Crystal  Case  Method  Quadrupole coupling eQVzz/h of ¹⁷O [MHz]  Net spin on the atom (in its Voronoi cell) [electrons]
corundum (Al<sub>2</sub>O<sub>3</sub>)  Y<sub>Al</sub>–Mg<sub>Al</sub> complex, charge +2, spin 3/2, about C1 symmetry, nucleus: O with 3 Al at 1.89 to 2.14 Å, with the most spin  r2SCAN on HSE06 geometries  -9.96  0.633